DFT-r2SCAN run on InGaZnO4 with an amorphous structure, O atom (bonded to 1 In, 1 Ga and 1 Zn; 2.52 Å from the defect) at interstitial H (charge +1; as a hydroxyl; nearest metals Ga at 2.3 Å, Zn at 2.5 Å, Zn at 2.5 Å, In at 2.6 Å and Zn at 2.7 Å) (remark: such values missed their lab check; a learned potential made the glass) finished: quadrupole coupling C_Q of ¹⁷O = 5.23 MHz, field-gradient asymmetry η = 0.60